First-principles data

crystal & space group & case & functional & remark & result & lab value \\
\hline
Ba$_4$Au$_2$O & #11 & - & DFT (PBEsol) & - & average volume per atom 35.1 A^3/atom & - \\
AlBNAs & #156 & - & PET-MAD-S 1.6 (machine-learned potential) & - & min. optical phonon freq. at Γ (imag. as negative) 26.67 1/cm & - \\
Sr3Bi2S4Te2 & R-3m & - & rVV10 & - & formation enthalpy -1.43 eV atom⁻¹ & - \\
Fe$_5$Pt$_3$ & #119 & pressurized to 3 GPa & MS1 & - & net magnetization 1.94 Bohr magnetons per atom & - \\
Ag$_3$Pd$_3$Sn$_2$ & #160 & +2.25% shear, axes [0001] and [1$\bar{1}$00] & DFT (PBEsol) & - & electronic DOS in a window of about ±0.2 eV centered on the Fermi energy 0.325 states/eV per atom; strain energy per atom 0.647 meV atom⁻¹; shear component of the stress tensor 0.544 GPa & - \\
V$_3$NP & #140 & - & r2SCAN meta-GGA & - & average volume per atom 11.3 A^3/atom & - \\
Zr$_3$TaSe$_8$ & #10 & - & rVV10 & - & electronic DOS in a window of about ±0.4 eV centered on the Fermi energy 0.327 states/eV per atom & - \\
Nb$_3$Mn$_2$Pd & #123 & - & DFT (PBEsol) & doubtful: the average over energy may be far from the value at the Fermi level itself, and can even change the other way & electronic DOS in a window of about ±0.2 eV centered on the Fermi energy 0.536 states/eV per atom & - \\
HP-clinoenstatite magnesium metasilicate & - & (100) biaxial strain, ε = +2% & r2SCAN meta-GGA & doubtful & strong optical absorption onset E$_{onset}$ at 10 μm⁻¹ 7.155 eV & - \\
wurtzite magnesium telluride & #186 & +3.6% shear, axes [1$\bar{1}$00] and [11$\bar{2}$0] & HSE03 & - & calculated lowest direct band-gap energy E$_{dir}$ 3.041 eV; hole effective mass m$_h$* harmonically averaged over directions 0.485 m_e & unstrained MgTe (β, wurtzite, P63mc): band gap 3.49 eV (direct) \\
FeAg$_3$F$_7$ & #65 & - & DFT (PBEsol) & - & formation enthalpy -1.38 eV atom⁻¹ & - \\
C$_4$H$_{12}$CuN$_2$O$_4$ & #14 & pressurized to 1 GPa & HSE06+D3 & - & calculated bandgap 3.90 eV & - \\